Simulation summary

- amorphous Ga-Zn oxide (Ga:Zn = 2:1), Ga atom (neighbours O at 1.82, 1.84 and 1.85 Å; nearest metal Ga at 2.75 Å; 1.92 Å from the defect) with the most spin in its sphere at an O vacancy holding one H (charge 0; as H on metal; the missing O was bonded to 3 Ga; nearest metals Ga at 1.6 Å, Ga at 1.9 Å, Ga at 2.1 Å, Ga at 3.6 Å and Ga at 3.6 Å): r²SCAN (remark: not checked against measurements; a learned potential made the glass; this method's Ga and In couplings were 30 to 70% too small in two measured radicals; the isotropic part lacks core polarization; this form is never the stable one in HSE06) isotropic ⁶⁹Ga hyperfine coupling 1329 MHz, principal ⁶⁹Ga hyperfine value (smallest in size) 1268 MHz, principal ⁶⁹Ga hyperfine value (middle in size) 1269 MHz, principal ⁶⁹Ga hyperfine value (largest in size) 1450 MHz
- I on Te's site in free-standing monolayer 2H-MoTe2: rev-vdW-DF2 most stable charge with Fermi level in mid gap 1 e
- TiF2* dissociation to TiF* + F* on the (110) face of the γ phase of TiAl, Al-terminated: optB88-vdW//rev-vdW-DF2 (remark: the same calculation in rev-vdW-DF2 missed its lab check) activation barrier from the adsorbed reactant 1.13 eV
- gaseous SeH(iPr), name: hydrido(isopropyl)selenium: CCSD(T)//ωB97X-D3(BJ) (remark: not checked against measurements; the ion is at best metastable) adiabatic electron affinity (the anion is in loosely held pieces) -0.26 eV
- amorphous InGaZnO4, Zn atom (bonded to 4 O at 1.91 to 2.11 Å), defect-free, quenched sample 5: LAK on r²SCAN geometries (remark: such values missed their lab check; a learned potential made the glass) quadrupole coupling C_Q of ⁶⁷Zn 24.5 MHz
- a-Si3N4 with an areal density of 4.3 per nm² for NH2 and 4.3 per nm² for NH, reaction N-H* + MoCl5 → N-MoCl4* + HCl at a full inhibitor layer of 2,2,6,6-tetramethyl-3,5-heptanedione (enol) (bound by Hthd + NH2* → C11H19O2* + NH3; 1.7 per nm²), less one molecule per cell,, in-plane cell area 1.16 nm²: rev-vdW-DF2//r²SCAN+rVV10 (remark: not checked against measurements; an unconfirmed saddle; its edge-sharing tetrahedra may be unusually reactive; one patch of a glass that a learned potential made; the reference layer relaxed to a lower form; the slab has a lower form) transition-state energy (relative to the separated reactants) -0.84 eV, shift of the transition-state energy by the inhibitor (inhibited less uninhibited surface, each at its best site) 0.00 eV
- α-quartz O2Si, oxygen-site vacancy (VO), net spin moment: 1 μB for charge +1, 0 μB for charge 0, metastable defect configuration for charge +1: DD-r²SCAN + one-dimensional multiphonon theory with HSE06 coupling (remark: one charge is never the lowest (negative U); from an extrapolated curve; such values missed their lab check badly, and real capture can be far faster) direct multiphonon capture cross-section at 300 K (hole capture at charge 0) 3.4e-18 cm²
- Rh(C2H4)2(acac) adsorbed on Rh(111) precovered with 15.9 Si per nm², 1.57 nm² cell, acac: acetylacetonate: rev-vdW-DF2 net Bader charge on the adsorbate 0.02 e, work function change on adsorption -0.48 eV, highest harmonic wavenumber of the adsorbate 3113 cm-1
- wurtzite AlN with Mg on 16.7% of the cation sites and Ge on 16.7% of the cation sites, stress-free, one quasi-random Al32Mg8Ge8N48 cell: GGA-PBEsol (remark: not checked against measurements) lattice constant a 3.156 Å, lattice constant c 5.059 Å
- otherwise clean silicon (001)-(2×1) surface, reaction SbH* → Sb* + H* (decomposition of an adsorbed fragment; the group's H moves to a surface Si atom that is two bonds from its site) bridging the two atoms of one dimer (Si and Si), in-plane supercell area 2.36 nm²: r²SCAN+rVV10 zero-point correction to the activation barrier -0.05 eV, zero-point correction to the reaction energy 0.04 eV
- Ir (fcc) sigma-7 (321)[-111] symmetric tilt grain boundary with Mn solute, area per solute atom of 0.83 nm²: r²SCAN (remark: only its sign was checked against measurements) Rice-Wang change in the work of separation per solute atom (negative if embrittling) (solute at its most stable site on either fracture surface) -0.87 eV, change in the work of separation per area (solute at its most stable site on either fracture surface) -0.17 J/m²
- SiGe (F-43m) with Bi on 3.12% of the Si sites (7.3×10²⁰ cm⁻³), ordered alloy, periodic array of neutral dopants, at the undoped r2SCAN lattice, no spin-orbit coupling: r²SCAN (remark: the same calculation in HSE06 missed its lab check) optical effective mass (undoped host with as many electrons in rigid bands) 0.370 m_e, unscreened plasma energy (undoped host with as many electrons in rigid bands) 1.65 eV
- monoclinic Ga2O3, arsenic-for-oxygen substitution (AsO), O site, CN = 4 (Ga), d_avg = 2.01 Å, M = 1 μB (q = +4), 0 μB (q = +3): r²SCAN (remark: it has rearranged away from the named sites; one charge is never the lowest (negative U); an unsure charge correction; one vibration describes it poorly; the host also self-traps holes; such barriers missed their lab check, and real ones can be far lower) classical capture barrier from the configuration-coordinate curves (hole capture at charge +3) 0.07 eV, Marcus capture barrier (hole capture at charge +3) 0.03 eV
- Mo [Im-3m], substitutional lithium atom (LiMo): r²SCAN (remark: the same calculation in PBEsol missed its lab check) isotropic principal value of the elastic dipole (positive if it expands the crystal) -4.9 eV
- wurtzite GaN with B on 8.33% of the cation sites, (0001) film at +3% biaxial strain, one quasi-random Ga44B4N48 cell: GGA-PBEsol (remark: the same calculation in r2SCAN+rVV10 missed its lab check) optical permittivity perpendicular to c 6.15, optical permittivity along c 6.08
- gas-phase reaction Al(N(CH3)2)2Cl → AlH(N(CH3)2)Cl + CH3NCH2: transition-state theory on ωB97M(2)//PBE0-D3(BJ) with Lindemann falloff (remark: the same calculation in ωB97M-V missed its lab check on main-group rates) log10 of the rate constant in s⁻¹ (300 °C, in 100 Pa of N2) -3.1